{"formula": "the gas-phase dissociative ionization e⁻ + POCl3 → PCl3 + O⁺ + 2 e⁻", "xc": "PBE0-D3(BJ)//ωB97X-D3(BJ)", "remark": "not checked against measurements", "0 K thermochemical limit for the reaction [eV]": 18.98}
{"formula": "the gas-phase ion-pair formation e⁻ + Rh(EtCp) → Rh⁺ + EtCp⁻ + e⁻", "xc": "PBE0-D3(BJ)//ωB97X-D3(BJ)", "remark": "not checked against measurements; an atom's spin-orbit lowering may be too small", "0 K thermochemical limit for the reaction [eV]": 8.91}
{"formula": "dissociative ionization of gas-phase AsOCl2 by electron impact to give AsCl2⁺ + O + 2e⁻", "xc": "B2GP-PLYP-D3(BJ)//ωB97X-D3(BJ)", "remark": "not checked against measurements", "0 K thermochemical limit for the reaction [eV]": 11.73}
{"formula": "dissociative ionization of gas-phase SeF3 by electron impact to give SeF2⁺ + F + 2e⁻", "xc": "CCSD(T)//ωB97X-D3(BJ)", "remark": "not checked against measurements", "0 K thermochemical limit for the reaction [eV]": 12.46}
{"formula": "the gas-phase ion-pair formation e⁻ + TaH2Cl2 → TaH2Cl⁺ + Cl⁻ + e⁻", "xc": "CCSD(T)//ωB97X-D3(BJ)", "remark": "not checked against measurements", "0 K thermochemical limit for the reaction [eV]": 9.26}
{"formula": "gas-phase dissociative electron attachment e⁻ + BMe(NH2)2 → BMe(NH2)⁻ + NH2", "xc": "CCSD(T)//ωB97X-D3(BJ)", "remark": "not checked against measurements", "0 K thermochemical limit for the reaction [eV]": 5.31}
{"formula": "gas-phase dissociative electron attachment e⁻ + ZnCl2(NMe3) → ZnCl(NMe3)⁻ (as loosely held pieces) + Cl", "xc": "r2SCAN-D4//ωB97X-D3(BJ)", "remark": "not checked against measurements", "0 K thermochemical limit for the reaction [eV]": 3.18}
{"formula": "the gas-phase ion-pair formation e⁻ + MoCl4I → MoCl4⁺ + I⁻ + e⁻", "xc": "r2SCAN-D4//ωB97X-D3(BJ)", "remark": "not checked against measurements", "0 K thermochemical limit for the reaction [eV]": 6.45}
{"formula": "SiFBrI + Cl⁺ + 2e⁻ channel in the electron ionization of gas-phase SiFClBrI", "xc": "B2GP-PLYP-D3(BJ)//ωB97X-D3(BJ)", "remark": "not checked against measurements", "0 K thermochemical limit for the reaction [eV]": 17.41}
{"formula": "the gas-phase dissociative ionization e⁻ + SnMeF2 → SnF2⁺ + CH3 + 2 e⁻", "xc": "r2SCAN-D4//ωB97X-D3(BJ)", "remark": "not checked against measurements", "0 K thermochemical limit for the reaction [eV]": 11.63}
{"formula": "gas-phase TiCl3⁺ production via e⁻ + Ti(CF3)Cl3 → TiCl3⁺ + CF3 + 2e⁻", "xc": "PBE0-D3(BJ)//ωB97X-D3(BJ)", "remark": "not checked against measurements", "0 K thermochemical limit for the reaction [eV]": 10.82}
{"formula": "Ag(C2H4) + Cl⁺ + 2e⁻ channel in the electron ionization of gas-phase AgCl(C2H4)", "xc": "CCSD(T)//ωB97X-D3(BJ)", "remark": "not checked against measurements", "0 K thermochemical limit for the reaction [eV]": 17.11}
{"formula": "the gas-phase dissociative electron attachment e⁻ + tBuNH2 → tBu + NH2⁻", "case": "parent molecule: tert-butylamine", "xc": "CCSD(T)//ωB97X-D3(BJ)", "remark": "not checked against measurements", "0 K thermochemical limit for the reaction [eV]": 2.90}
{"formula": "gas-phase dissociative ionization e⁻ + HfCpF → HfF⁺ + Cp + 2 e⁻", "xc": "PBE0-D3(BJ)//ωB97X-D3(BJ)", "remark": "not checked against measurements", "0 K thermochemical limit for the reaction [eV]": 11.46}
{"formula": "fragmentation of an isolated GaH2(PH3) molecule into GaH2⁻ and PH3 upon electron attachment", "xc": "PBE0-D3(BJ)//ωB97X-D3(BJ)", "remark": "not checked against measurements", "0 K thermochemical limit for the reaction [eV]": -0.57}
{"formula": "electron-induced dipolar dissociation of gaseous ReI4 into I⁻ and ReI3⁺", "xc": "r2SCAN-D4//ωB97X-D3(BJ)", "remark": "not checked against measurements", "0 K thermochemical limit for the reaction [eV]": 6.78}
{"formula": "GaBrI + Br⁺ + 2e⁻ channel in the electron ionization of gas-phase GaBr2I", "xc": "PBE0-D3(BJ)//ωB97X-D3(BJ)", "remark": "not checked against measurements", "0 K thermochemical limit for the reaction [eV]": 15.16}
{"formula": "dissociative electron capture by gaseous GaH3(PH3) to give GaH2(PH3) + H⁻", "xc": "B2GP-PLYP-D3(BJ)//ωB97X-D3(BJ)", "remark": "not checked against measurements", "0 K thermochemical limit for the reaction [eV]": 2.86}
{"formula": "reaction Se(SiH3)Cl(g) + e⁻ → SeCl(g) + SiH3⁻(g)", "xc": "PBE0-D3(BJ)//ωB97X-D3(BJ)", "remark": "not checked against measurements", "0 K thermochemical limit for the reaction [eV]": 1.62}
{"formula": "gas-phase dissociative electron attachment e⁻ + GaH(NMe2)2 → GaH(NMe2) + NMe2⁻", "xc": "B2GP-PLYP-D3(BJ)//ωB97X-D3(BJ)", "remark": "not checked against measurements", "0 K thermochemical limit for the reaction [eV]": 2.78}
{"formula": "the gas-phase ion-pair formation e⁻ + Fe(CO)3(NH3) → Fe(CO)3⁻ + NH3⁺ + e⁻", "xc": "r2SCAN-D4//ωB97X-D3(BJ)", "remark": "not checked against measurements; a ground state's spin is unsure", "0 K thermochemical limit for the reaction [eV]": 9.35}
{"formula": "gas-phase dissociative ionization e⁻ + SiHMe(OEt) → SiHMe + OEt⁺ (rearranged) + 2 e⁻", "xc": "ωB97M-V//ωB97X-D3(BJ)", "remark": "not checked against measurements", "0 K thermochemical limit for the reaction [eV]": 9.86}
{"formula": "dissociative ionization of gas-phase CrO3 by electron impact to give CrO2⁺ + O + 2e⁻", "xc": "PBE0-D3(BJ)//ωB97X-D3(BJ)", "remark": "not checked against measurements", "0 K thermochemical limit for the reaction [eV]": 13.86}
{"formula": "the gas-phase dissociative ionization e⁻ + YCl3(AsH3) → YCl2(AsH3) + Cl⁺ + 2 e⁻", "xc": "PBE0-D3(BJ)//ωB97X-D3(BJ)", "remark": "not checked against measurements", "0 K thermochemical limit for the reaction [eV]": 18.61}
{"formula": "gas-phase ion-pair formation e⁻ + MoOCl(NEtMe) → MoO(NEtMe)⁺ + Cl⁻ + e⁻", "xc": "B2GP-PLYP-D3(BJ)//ωB97X-D3(BJ)", "remark": "not checked against measurements; a ground state's spin is unsure", "0 K thermochemical limit for the reaction [eV]": 7.98}
{"formula": "RhF2 + F⁺ + 2e⁻ channel in the electron ionization of gas-phase RhF3", "xc": "PBE0-D3(BJ)//ωB97X-D3(BJ)", "remark": "not checked against measurements", "0 K thermochemical limit for the reaction [eV]": 19.95}
{"formula": "the gas-phase dissociative ionization e⁻ + C2F3Cl → C2F3 + Cl⁺ + 2 e⁻", "case": "parent molecule: chlorotrifluoroethylene", "xc": "B2GP-PLYP-D3(BJ)//ωB97X-D3(BJ)", "remark": "this method's mean absolute error is over its lab check's limit", "0 K thermochemical limit for the reaction [eV]": 16.98}
{"formula": "dissociative ionization of gas-phase HfH3(SH) by electron impact to give HfH2(SH)⁺ + H + 2e⁻", "xc": "r2SCAN-D4//ωB97X-D3(BJ)", "remark": "not checked against measurements", "0 K thermochemical limit for the reaction [eV]": 10.42}
{"formula": "the gas-phase dissociative electron attachment e⁻ + CF3CHF → C2HF3 + F⁻", "case": "parent molecule: 1,2,2,2-tetrafluoroethyl radical", "xc": "B2GP-PLYP-D3(BJ)//ωB97X-D3(BJ)", "remark": "not checked against measurements", "0 K thermochemical limit for the reaction [eV]": -0.49}
{"formula": "polar dissociation of an isolated Ge(SiH3)3 molecule to Ge(SiH3)2⁻ and SiH3⁺ by electron impact", "xc": "PBE0-D3(BJ)//ωB97X-D3(BJ)", "remark": "not checked against measurements", "0 K thermochemical limit for the reaction [eV]": 8.59}
{"formula": "gas-phase ion-pair formation e⁻ + SnCl2(OtBu) → SnCl2⁻ + OtBu⁺ (rearranged) + e⁻", "xc": "B2GP-PLYP-D3(BJ)//ωB97X-D3(BJ)", "remark": "not checked against measurements", "0 K thermochemical limit for the reaction [eV]": 5.71}
{"formula": "gas-phase ion-pair formation e⁻ + PMe → P⁻ + CH3⁺ + e⁻", "xc": "CCSD(T)//ωB97X-D3(BJ)", "remark": "not checked against measurements", "0 K thermochemical limit for the reaction [eV]": 11.74}